DFT results

When Hg2Zn6S5Se3 in P3m1, trigonal is calculated with DFT (PBEsol) (remark: without LO-TO splitting), the highest Γ-point phonon frequency is 330 cm⁻¹. When CdI2-type SnSe2 is calculated with DFT-LDA (remark: without LO-TO splitting), the highest Γ-point phonon frequency is 242 cm⁻¹. When BaCa2Br6 in P-31m (+2.4% uniaxial strain along [0001]) is calculated with r2SCAN meta-GGA (remark: without LO-TO splitting), the highest Γ-point phonon frequency is 212 cm⁻¹. When Nb3As in Pm-3n, cubic is calculated with DFT (PBEsol) (remark: without LO-TO splitting), the highest Γ-point phonon frequency is 278 cm⁻¹. We ran MACE-MPA-0 (machine-learned potential) on SrTiIrGa in F-43m (remark: without LO-TO splitting) and found that its highest Γ-point phonon frequency is 225 cm⁻¹. We ran SOGGA on Mo3Ni in Pm-3n, cubic (remark: without LO-TO splitting) and found that its highest Γ-point phonon frequency is 314 cm⁻¹. When Zr5VC6 in P-3m1, trigonal is calculated with PET-OMat-S (machine-learned potential) (remark: without LO-TO splitting), the highest Γ-point phonon frequency is 661 cm⁻¹. We ran PET-OMAD-S (machine-learned potential) on Li2Al in Cmmm, orthorhombic (remark: without LO-TO splitting) and found that its highest Γ-point phonon frequency is 385 cm⁻¹. When BaPb2 in P-3m1, trigonal is calculated with DFT (PBEsol) (remark: without LO-TO splitting), the highest Γ-point phonon frequency is 106 cm⁻¹. We ran r2SCAN meta-GGA on CrB-type VB (under uniaxial strain of -2.4% in the [010] direction, other dimensions fixed) (remark: without LO-TO splitting) and found that its highest Γ-point phonon frequency is 799 cm⁻¹. When TaRu3 in P6_3/mmc, hexagonal is calculated with MACE-MPA-0 (machine-learned potential) (remark: without LO-TO splitting), the highest Γ-point phonon frequency is 196 cm⁻¹. We ran DFT (PBEsol) on FeRhSi2 in P4/mmm, tetragonal (constrained to the FeCoSi2 lattice) (remark: without LO-TO splitting) and found that its highest Γ-point phonon frequency is 440 cm⁻¹. We ran DFT (PBEsol) on Cs2ThBr5I in I4mm, tetragonal (remark: without LO-TO splitting) and found that its highest Γ-point phonon frequency is 189 cm⁻¹. When TiTe2 in Fd-3m, cubic is calculated with r2SCAN meta-GGA (remark: without LO-TO splitting), the highest Γ-point phonon frequency is 251 cm⁻¹. When Fe6GaGe in P4/mmm is calculated with DFT (PBEsol) (remark: without LO-TO splitting), the highest Γ-point phonon frequency is 296 cm⁻¹. We ran DFT (PBEsol) on MgHfO3 in Cmcm, orthorhombic (remark: without LO-TO splitting) and found that its highest Γ-point phonon frequency is 689 cm⁻¹. When CdPdAu6 in I4/mmm, tetragonal (at a pressure of 2 GPa) is calculated with PET-OMat-S (machine-learned potential) (remark: without LO-TO splitting), the highest Γ-point phonon frequency is 153 cm⁻¹. We ran r2SCAN meta-GGA on Cd3WN4 in I-42m, tetragonal (remark: without LO-TO splitting) and found that its highest Γ-point phonon frequency is 885 cm⁻¹. We ran SevenNet-l3i5 (machine-learned potential) on CoAl5 in I4/mcm, tetragonal (remark: without LO-TO splitting) and found that its highest Γ-point phonon frequency is 408 cm⁻¹. We ran DFT (PBEsol) on PdAuZn in Cm, monoclinic ((001) in-plane biaxial strain of -0.75%) (remark: without LO-TO splitting) and found that its highest Γ-point phonon frequency is 201 cm⁻¹. When Cd3Mg2S5 in R3m, rhombohedral is calculated with DFT (PBEsol) (remark: without LO-TO splitting), the highest Γ-point phonon frequency is 370 cm⁻¹. We ran r2SCAN meta-GGA on Hg4SSeTe2 in I-42m, tetragonal (+2.4% [110] uniaxial strain) (remark: without LO-TO splitting) and found that its highest Γ-point phonon frequency is 223 cm⁻¹. When NbCu2 in Immm, orthorhombic is calculated with r2SCAN meta-GGA (remark: without LO-TO splitting), the highest Γ-point phonon frequency is 230 cm⁻¹. We ran r2SCAN meta-GGA on In2Te5 in I4/m, tetragonal ((001) in-plane biaxial strain of -1.5%) (remark: without LO-TO splitting) and found that its highest Γ-point phonon frequency is 192 cm⁻¹. When SrNbOsGa in F-43m is calculated with HSE06 hybrid DFT (remark: without LO-TO splitting), the highest Γ-point phonon frequency is 219 cm⁻¹. When BaCaS2O8 in R-3, rhombohedral is calculated with r2SCAN meta-GGA (remark: without LO-TO splitting), the highest Γ-point phonon frequency is 1168 cm⁻¹. We ran r2SCAN meta-GGA on eta-Ti3N2 in R-3m, rhombohedral (remark: without LO-TO splitting) and found that its highest Γ-point phonon frequency is 545 cm⁻¹. We ran r2SCAN meta-GGA on MgGa2Se2Te2 in C2, monoclinic ((100) in-plane biaxial strain of -1%) (remark: without LO-TO splitting) and found that its highest Γ-point phonon frequency is 272 cm⁻¹. When LiPd2Sn in Fm-3m, cubic is calculated with PET-MAD-S 1.6 (machine-learned potential) (remark: without LO-TO splitting), the highest Γ-point phonon frequency is 348 cm⁻¹. When Mg2Cd3Se2Te3 in Imm2 (at 8 GPa) is calculated with DFT (PBEsol) (remark: without LO-TO splitting), the highest Γ-point phonon frequency is 353 cm⁻¹. We ran r2SCAN meta-GGA on CuInCl4 in I-4, tetragonal (remark: without LO-TO splitting) and found that its highest Γ-point phonon frequency is 311 cm⁻¹. We ran HSE06 hybrid DFT on YIrP2 in I-4m2, tetragonal (constrained to the YNiP2 lattice) (remark: without LO-TO splitting) and found that its highest Γ-point phonon frequency is 509 cm⁻¹.